Simulation summary

Compound	Symmetry	System	Method	Remark	Result
Cu	Fm-3m, #225	cleavage fracture on a (100) plane decorated with Ag_Cu substitutional defects, 3.92 Ag per nm² or 1 per 4 primitive cells of the plane, neutral cell, cut between atomic planes 1.79 Å apart	r2SCAN	-	rigid decohesion energy at an opening of 2.2 Å 2.876 J/m²; unrelaxed W_sep at large separation 3.188 J/m²
amorphous mixed oxide of indium, gallium and zinc in the atomic proportions 3:2:1	-	O atom (bonded to 4 In; 3.41 Å from the defect) at an O vacancy (charge +2; the missing O was bonded to 4 In; nearest metals In at 2.2 Å, In at 2.4 Å, In at 2.5 Å, In at 2.5 Å and In at 3.0 Å)	LAK on r²SCAN geometries	such values missed their lab check; a learned potential made the glass; the sign means little, as η is near 1	oxygen-17 quadrupolar coupling C_Q -1.80 MHz
bare β-Si3N4(0001)	-	band of the antisymmetric N-C stretch of CH3 bonded to N (mixed with the rock of CH3 bonded to N; one mode per cell) at the reacting site after the step SiMe3(NMe2) → SiMe3* + NMe2*, 1.5 nm² cell	r²SCAN+rVV10	such values missed their lab check in r2SCAN+rVV10; the product may have lower forms	ν̃_harm 1191 cm-1; harmonic freq. (deuterated, H → D) 1171 cm-1
gas-phase dissociation V(NtBu)I3 → V(NtBu)I2 + I	-	-	PBE0-D3(BJ)//ωB97X-D3(BJ)	not checked against measurements; the double hybrid and the other functionals disagree	bond dissociation energy at 0 K 2.17 eV
α-cristobalite SiO2(101) with a single-silanol density of 4.9 nm⁻²	-	band of the Si-O stretch of O bonded to Al and Si (mixed with the Al-O stretch of O bonded to Al and Si; one mode per cell) at the reacting site before the step Al-O-H* + Hf(NMe2)4 → Al-O-Hf(NMe2)3* + HNMe2 (earlier: AlMe3 monomer binds at O-H and loses Me as CH4, then H2O replaces the grafted group's Me with OH, releasing CH4 (twice)), 1.6 nm² cell	PBEsol	not checked against measurements; rough, from few k-points	sum of the two in-plane components of the infrared intensity per cell 270 km/mol
adsorbate-free W (110) facet	-	O atom (in CO; bonded to C, and to 2 W of the surface) of reacted COS (split into CO (on W) and S (on W)), coverage 0.88 per nm²	r²SCAN ΔSCF on r²SCAN+rVV10 geometries	its lab check passed, but had no case like this; other products may be lower	BE(O 1s) relative to the Fermi edge with single-line experimental calibration 531.70 eV
PtS2 monolayer on a polar CuGaP2Se6 monolayer	-	√3×√3 on 1×1 cells, rotated by 30°, the polar layer strained to fit, the polar layer's dipole towards PtS2, which lies on its side with the Cu	rev-vdW-DF2	not checked against measurements; the polarity is only the starting one, as the polar layer doesn't keep both; sensitive to the choice of valence shells	interlayer BE 21.17 meV/Å^2; perpendicular distance between facing atomic planes of neighbouring layers 2.950 Å
a single Zr adatom on Au(100)	-	-	r²SCAN+rVV10	this method missed its lab check on metal adatoms; the adatom is metastable, as it's lower once it enters or rearranges the surface	adsorption energy relative to the free atom (negative = bound) -5.651 eV
dissociation of adsorbed Ir(acac)3 into Ir(CH3C(O)CC(CH3)O)(acac)2* and H* over Ir(211) at a precoverage of 5.5 H atoms per nm²	-	1.82 nm² cell, acac: acetylacetonate	rev-vdW-DF2	this method missed its lab check on clean surfaces' barriers; any barrier to entering the layer is left out	saddle-point energy with respect to the gaseous reactant -0.97 eV
amorphous In-Ga-Zn oxide (In:Ga:Zn = 2:1:2)	-	In atom (bonded to 6 O; to 7 O without the defect; 3.72 Å from the defect) at interstitial H (charge +1; as a hydroxyl; nearest metals Zn at 2.5 Å, Zn at 2.6 Å, In at 2.8 Å, In at 2.8 Å and In at 3.2 Å)	r2SCAN	not checked against measurements; a learned potential made the glass; includes a lasting rearrangement of the glass; without the cell's charged background, about 0.2 eV higher per unit of positive charge; with the core hole its sign may differ	initial-state ΔBE(In 1s) vs. the In mean in the defect-free film 0.35 eV; ΔEB(In 1s, initial state) with respect to the same site in the defect-free cell 0.41 eV
Cl adsorbed on free-standing single-layer 2H-WTe2	-	-	HSE06	such sites, shapes and spins missed their lab check	elevation of the chlorine atom above the sheet's outer plane of atoms with charge 0 2.42 Å; Bader partial charge on the Cl atom, cell charge 0 -0.52 e; total magnetic moment (spin only) in charge state -1 0.0 μ_B; shortest Cl–Te interatomic distance at charge -1 3.20 Å; elevation of the chlorine atom above the sheet's outer plane of atoms with charge -1 2.49 Å; Bader partial charge on the Cl atom, cell charge -1 -0.77 e
the aqueous cleavage of the Si-N bond of SiCl(OH)2-NHSiH3 (a cluster model of nitride with leftover Cl) by F⁻	-	3 further explicit waters, etchant at 1 mol/L, associative path	DLPNO-CCSD(T)/CBS//B3LYP-D4 plus ωB97M-V/SMD solvation	this method missed its lab check	free-energy difference at 25 °C (first intermediate, an adduct, minus separated reactants) -15.7 kJ/mol; G(TS2) − G(separated reactants) for H transfer at 25 °C 64.5 kJ/mol; ΔG of the second intermediate vs. separated reactants (adduct, 25 °C) 56.7 kJ/mol; G(TS3, Si-N breaking) − ΣG(isolated reactants) at 25 °C 69.3 kJ/mol
monoclinic HfO2	-	Vac_{O}–Vac_{O} complex, on the O site with 3 Hf neighbours at a mean 2.08 Å and the O site with 3 Hf neighbours at a mean 2.08 Å, net spin 1 μB at charge +3 and 0 μB at charge +2	r2SCAN	the pair isn't bound at some charges; such barriers missed their lab check, and real ones can be far lower	Marcus barrier for electron capture in charge state +3 0.36 eV
Si0.5Ge0.5(100) with every Si–Ge dimer saturated by OH (on Si) and H (on Ge), adjacent dimers in a row oppositely oriented	-	surface Si atom (bonded to O and 2 Ge, and to 2 O of the adsorbate; 0.8 Å below the adsorbate-free surface's top heavy atom) beside intact adsorbed RuO4, coverage 0.82 per nm²	HSE06 ΔSCF on r²SCAN+rVV10 geometries	its lab check passed, but had no case like this; one random arrangement of the alloy; at best metastable, as a reacted form is lower; a bond of the surface opens	Si 2p3/2 core ionization energy (relative to the vacuum level of the surface with no adsorbate, calibrated using one experimental peak) 105.56 eV; EB(Si 2p3/2) − EB(substrate Si 2p3/2) 1.82 eV
amorphous mixed oxide of indium, gallium and zinc in the atomic proportions 1:3:6	-	Ga atom (bonded to 4 O; 3.75 Å from the defect) at interstitial H (charge -1; as a hydroxyl; nearest metals Zn at 2.4 Å, Ga at 2.4 Å, Ga at 2.6 Å, Ga at 2.8 Å and Zn at 3.1 Å)	HSE06 on r²SCAN geometries	such values missed their lab check; a learned potential made the glass; metals trap two of the electrons, and in HSE06 such forms are almost never as stable as charge +1	⁷¹Ga quadrupole coupling C_Q (eQV_zz/h) -14.8 MHz
4H-SiC(0001) (top Si atoms each bonded to one H) after replacing 3.1 H/nm² with Br	-	0.98 nm² cell	r²SCAN+rVV10	on the hexagonally stacked one of this polytype's two terraces; this method missed its lab check on level shifts	Ev of the slab's upper half relative to E_vac -6.75 eV; local LUMO energy in the slab's upper half (vacuum level as zero) -3.67 eV